First-principles data

Formula, Symmetry, Case, Theory, Remark, Result
the W vacancy on Si/W-terminated C11b WSi2(110), -, ideal cut, RPBE, not checked against measurements; its lowest form is Si vacancy plus Si on W's site; this ideal face wouldn't be stable in equilibrium; may not be converged with the cell's size, "E_f,eff (300 °C, stoichiometric bulk reference) -0.29 eV"
the reaction CH3CH2CCH* → CH3CH2CC* + H* on Co/Si-terminated CoSi2(110), -, -, rev-vdW-DF2, -, r(C···H) of the scissile bond in the transition structure 1.59 Å; magnitude of the TS imaginary frequency with the slab atoms held fixed 1232 cm-1; net Bader charge on the adsorbate in the activated complex -1.51 e; ZPE difference between transition state and initial state -0.21 eV
molybdenum, Im-3m, "Ru-Cl complex formed by replacing two Mo atoms with one Ru and one Cl, 108-site cell, d = 3.04 Å (sites 2.73 Å apart), no host neighbours in common", r2SCAN, -, excess relaxation volume of the pair over the two separated defects combined -0.5 Å3; maximum displacement d_max of the host atoms 0.07 Å; partial charge on ruthenium from Bader analysis -0.79 e; d_min(Ru-Mo) 2.66 Å; off-centre shift of ruthenium relative to its lattice site 0.06 Å; partial charge on chlorine from Bader analysis -0.78 e
H/Si(100)-(2×1) with one H at each end of every dimer, -, "reaction Si-H* + SiH2Me2 → Si-SiHMe2* + H2 (ligand exchange on a hydrogen-ended surface), cell area 1.18 nm²", r2SCAN+rVV10, -, length of the new Si-Si bond in the product 2.35 Å
monoclinic ZrO2, P21/c, "interstitial O, net spin 0 μB at charge 0 and 1 μB at charge -1", DD-r2SCAN, a lower electronic state was found; one charge is never the lowest (negative U); one vibration describes it poorly; from an extrapolated curve; such values missed their lab check, "S_HR in charge state -1, from the geometry of charge state 0 130"
"InMe3 adsorbed on AlN(0001), with three F for every four top Al atoms", -, "coverage 1.00 per nm², reacted: split into InC2H6 (on Al and F) and CH3 (on Al), 1 In-C bond opened", RPBE-D3//r2SCAN+rVV10, not checked against measurements; the slab has an unscreened polarization field; other products may be lower, reactive adsorption energy from the gas (negative if exothermic) -2.95 eV
the gas-phase dissociative ionization e⁻ + SiH3(NMe2) → SiH3 + NMe2⁺ (rearranged) + 2 e⁻, -, -, ωB97M-V//ωB97X-D3(BJ), not checked against measurements, "E_th (thermochemical, 0 K) 9.59 eV"
zinc blende ZnO with Li on 16.7% of the cation sites and Sc on 16.7% of the cation sites, -, "stress-free, one quasi-random Zn32Li8Sc8O48 cell", r2SCAN+rVV10, -, mean Bader charge on Zn atoms 1.27 e; mean Bader charge on Sc atoms 2.01 e; mean Bader charge on Li atoms 0.89 e; mean Bader charge on O atoms -1.33 e
gas-phase dissociative electron attachment e⁻ + SbH2(OtBu) → SbH2 + OtBu⁻, -, -, CCSD(T)//ωB97X-D3(BJ), not checked against measurements, "E_th (thermochemical, 0 K) 0.93 eV"
amorphous 1:3:6 indium-gallium-zinc oxide, -, "O atom (neighbours Zn at 1.92 Å (which has 4 O), Zn at 1.92 Å (4 O), Zn at 1.96 Å (4 O), In at 2.15 Å (6 O); 2.64 Å from the defect) at an O vacancy (charge +2; the missing O was bonded to 1 Ga and 2 Zn; nearest metals Zn at 2.3 Å, Zn at 2.4 Å, Ga at 2.5 Å, Zn at 2.9 Å and Ga at 3.0 Å)", HSE06 on r2SCAN geometries, such values missed their lab check; a learned potential made the glass, NQCC C_Q for ¹⁷O 1.91 MHz; asymmetry parameter η of the electric field gradient tensor 0.38
CHCHCHCHCCHCH adsorbate on Rh(100), -, -, RPBE//rev-vdW-DF2, the same calculation in rev-vdW-DF2 missed its lab check, formation energy relative to CH4(g) and H2(g) 8.11 eV
Na_i in amorphous GeS2, -, "q = +1, mean over supercells", r2SCAN, a learned potential made the glass; the guest binds to a flaw of the glass in some cells, QTAIM charge of Na at the start of migration 0.88 e; M_tot at the migration IS 0.0 μ_B; nearest-neighbor distance of Na in the initial state of migration 2.75 Å; strain energy of the amorphous host at the initial state of the hop -0.01 eV
Mo-site Co paired with a neighbouring Se vacancy in free-standing ML 2H-MoSe2, -, -, rev-vdW-DF2, -, favored charge state with the Fermi energy at the gap centre 0.00 e
the reaction Ru(C6H6)(chd)* → Ru(C6H6)* + chd* on Ru(10-15) precovered with 1.2 chd per nm², -, "1.69 nm² cell, chd: 1,3-cyclohexadiene", r2SCAN+rVV10//rev-vdW-DF2, the same calculation in rev-vdW-DF2 missed its lab check on clean surfaces' barriers; DFT didn't follow the whole path, apparent activation energy relative to the gas-phase reactant -3.61 eV
TS1 for NH2O⁻-induced cleavage of the Si-Si bond of the Si cluster model SiH2(OH)-SiH3 in water, -, "3 further explicit waters, etchant at 1 mol/L, associative path; at this point: Si-O forms", B3LYP-D4/C-PCM, -, "Si-Si bond distance (bond to the leaving group) 2.343 Å; imaginary frequency (absolute value) 89 cm-1; interatomic distance r(Si-O) for the developing bond 2.308 Å; ∠(forming bond, bond to LG) 78 degrees"
clean W(110) surface, -, "band of the antisymmetric C-H stretch of CH2 bonded to C and Ru (2 modes per cell) at the reacting site after the step Ru(dmbd)(CO)3 → Ru(dmbd)(CO)2* + CO* (dmbd = 2,3-dimethylbutadiene), 1.1 nm² surface cell", PBEsol, not checked against measurements; the product may have lower forms, IR intensity per cell with the field normal to the surface 0.3 km/mol
transition state of the gas-phase ligand exchange RhCl3 + Si(CH3)3(N(CH3)2) → Rh(N(CH3)2)Cl2 + SiCl(CH3)3, -, on the S = 0 spin surface, ωB97X-D3(BJ), -, length of the breaking Rh–Cl bond 2.33 Å; Rh–Cl Mayer BO (bond being broken) 0.63; length of the breaking Si–N bond 2.08 Å; Si–N Mayer BO (bond being broken) 0.52; Rh···N separation in the nascent bond 1.93 Å; MBO(Rh···N) for the bond being formed 0.82
HZO, Pc, "Rh at the Hf position, overall spin moment 0 μB when the defect charge is -1, 1 μB when it is -2", HSE06, the host also self-traps holes; such values missed their lab check, emission linewidth at 0 K for hole capture by the -2 charge state 0.53 eV
aluminum arsenide, F-43m, "substitutional Mn on the Al site at the As-core 30° Shockley partial, Burgers vector 1/6⟨112⟩, line along ⟨110⟩, glide plane (111), core structure: glide set, with its core atoms paired along the line, one defect per 16.1 Å of line", r2SCAN, "this method missed its lab check in Si; includes the potential of a charged line, which depends on the cell", "dislocation binding energy of the defect with charge -1, positive if attractive 0.54 eV"
a single Ta adatom at a B step (with a triangular microfacet) of Hf(0001), -, -, transition-state theory on PBEsol, "the same calculation in r2SCAN+rVV10 missed its lab check on barriers; the search for paths was incomplete; the adatom is metastable, as it's lower once it enters or rearranges the surface; a saddle lies slightly off the traced path", k_edge per path for hopping along the step foot (T = 25 °C) 2.1e+09 s⁻¹; k_edge per path for hopping along the step foot (T = 100 °C) 8.2e+09 s⁻¹; k_edge per path for hopping along the step foot (T = 250 °C) 4e+10 s⁻¹; k_edge per path for hopping along the step foot (T = 400 °C) 9.4e+10 s⁻¹
zinc blende Zn0.67Mg0.33O with Ca on 8.33% of the cation sites, -, "stress-free, one quasi-random Zn28Mg16Ca4O48 cell", r2SCAN, not checked against measurements, unit-cell parameter a 4.603 Å
regular Al–O bond near the Al2O3/As-terminated GaAs(001) interface, -, "2.7 Å into the amorphous Al2O3 from interface 1, the upper As-terminated (001) face of GaAs against Al2O3, total charge 0, reaction: Al-O + H2 → Al-H + H-O", HISS, one path at one site in one model; the bonds that change differ from those named; not checked against measurements, initial-state energy relative to the isolated neutral site and gas-phase H2 0.31 eV; relative energy of the transition state (zero: separated neutral site and H2 gas molecule) 1.30 eV; energy of the reaction-path end point relative to the neutral site and H2 at infinite separation 0.33 eV
Zr diffusion along the coincident-site Ir(111)/SiO2(0001) heterointerface (O-terminated α-quartz SiO2), -, "13:4 surface unit cells, twist angle 13.9°, in-plane strain in SiO2 of -0.4% and -0.4%", RPBE, "the same calculation in r2SCAN missed its lab check; an idealized interface; metastable, as the host can rebuild around the defect; the defect probably lies lower away from the interface; may depend on the cell's width", "E_m(Zr_i) along [-101], interstitial or interstitialcy 1.42 eV; E_m(Zr_i) along [1-21], interstitial or interstitialcy 1.42 eV"
zinc-blende gallium phosphide, -, "pair made of Zn at the Ga position and Cd at the Ga position, ground-state configuration in each charge state", HSE06, the pair may not be bound; not checked against measurements, "hydrostatic strain-induced shift in formation energy for charge state q = -2 at ΔV/V = -1.5%, with E_F at the valence band maximum 77 meV; hydrostatic strain-induced shift in formation energy for charge state q = -2 at ΔV/V = +1.5%, with E_F at the valence band maximum -77 meV; ΔE_f at -2% biaxial strain in the (001) plane, lowest-energy defect orientation, q = -2, E_F = E_VBM -68 meV; ΔE_f at +2% biaxial strain in the (001) plane, lowest-energy defect orientation, q = -2, E_F = E_VBM -407 meV; E_form(ε = -1%) − E_form(ε = 0), uniaxial σ ∥ [110], q = -2, E_F = E_V, lowest-energy orientation -97 meV; E_form(ε = +1%) − E_form(ε = 0), uniaxial σ ∥ [110], q = -2, E_F = E_V, lowest-energy orientation -99 meV"
Ga-Zn-O in the amorphous phase (Ga:Zn at. ratio 2:1), -, "O atom (bonded to 2 Ga and 1 Zn; 3.98 Å from the defect) at interstitial H (charge -1; as a hydroxyl; nearest metals Ga at 2.4 Å, Zn at 2.5 Å, Zn at 3.1 Å, Ga at 3.1 Å and Zn at 3.2 Å)", r2SCAN, "not checked against measurements; a learned potential made the glass; it may ionize in a larger cell; metals trap two of the electrons; without the cell's charged background, about 0.2 eV higher per unit of positive charge; with the core hole its sign may differ", initial-state O 1s core-level shift (CLS) from the mean O binding energy in the defect-free film -0.14 eV; initial-state chemical shift of the O 1s XPS binding energy from the same atom's defect-free value 0.06 eV
alpha-alumina, R-3c, "pair made of an interstitial H atom and Hf at the Al position, ground-state configuration in each charge state", HSE06, the supercell may bias an open shell's anisotropy; not checked against measurements, "Fermi level above E_V at which the stable charge state changes between 0 and -1, for a hydrostatic volume change of -1.5% 7.615 eV; Fermi level above E_V at which the stable charge state changes between 0 and -1, for a hydrostatic volume change of +1.5% 7.498 eV; CTL (0/-1) referenced to the valence band edge, -2% in-plane biaxial strain on (001) 7.650 eV; CTL (0/-1) referenced to the valence band edge, +2% in-plane biaxial strain on (001) 7.255 eV; Fermi level above E_V at which the stable charge state changes between 0 and -1, for the lowest-energy defect orientation at -1% strain under uniaxial stress along [100] 7.558 eV; Fermi level above E_V at which the stable charge state changes between 0 and -1, for the lowest-energy defect orientation at +1% strain under uniaxial stress along [100] 7.473 eV"
SiH4* → SiH3* + H* on Ni/Si-terminated NiSi(111) with 1.9 Me-amd per nm², -, "1.54 nm² cell, Me-amd: N,N'-dimethylacetamidinate", r2SCAN+rVV10//rev-vdW-DF2, the same calculation in rev-vdW-DF2 missed its lab check on clean surfaces' barriers; an adsorbed state may be short-lived; the search may have missed a lower arrangement of the layer, forward activation barrier from the adsorbed reactant 0.15 eV
H/Si0.5Ge0.5(100)-(2×1) with 1 H on every dimer atom, -, "reaction Si-H* + Sn(NMe2)4 → Si-Sn(NMe2)3* + HNMe2 (ligand exchange on a hydrogen-ended surface), 1.22 nm² supercell", RPBE//r2SCAN+rVV10, not checked against measurements; includes a rearrangement after desorption; one random arrangement of the alloy, E_des of the gaseous product -1.10 eV
Ga3AlP4, P-43m, "interstitial Li, an ordered alloy", DD-RSH-CAM, -, "shortest Li–P separation, defect charge +1 2.38 Å"
"P42/nmc-phase Hf0.5Zr0.5O2 with 12.5% Gd and 6.25% Si cation substitution, compensated by vacancies on 3.12% of the O sites", -, "zero external stress, random alloy modelled by one Hf13Zr13Gd4Si2O62 SQS", PBEsol, "the same calculation in r2SCAN+rVV10 missed its lab check; the tetragonal cell is distorted, and is tetragonal only on average", "mean static dielectric constant at fixed strain 31.5; ε_min^S (static, smallest principal value) 27.8; intermediate principal component of the static permittivity tensor (clamped) 32.0; highest principal component of the static clamped-strain permittivity 34.7"
the gas-phase ligand exchange TaH3Cl2 + BH3 → TaH4Cl + BH2Cl, -, -, ωB97X-D3(BJ), -, change in entropy from reactants to products at 298 K and 1 bar 20.1 J/(mol K); zero-point energy difference (products minus reactants) -5.3 kJ mol⁻¹
"TaN(100) (cubic, clean, distorted)", -, "C atom (bonded to 3 H and C; one of 6 alike) of intact adsorbed SiH2(NHtBu)2, at a coverage of 0.65/nm²", r2SCAN ΔSCF on r2SCAN+rVV10 geometries, "not checked against measurements; the thin slab distorts; the surface is metastable, as it has a lower form; the slab is probably too thin, so it may be 0.4 eV off; the hole is probably overscreened in this small cell", "core-level C 1s binding-energy shift (relative to C bonded to 3 H and C in gaseous SiH2(NHtBu)2, after adding the adsorbate-free surface's work function) -0.59 eV; final-state (screening) part of the C 1s shift (relative to C bonded to 3 H and C in gaseous SiH2(NHtBu)2, after adding the adsorbate-free surface's work function) -1.61 eV"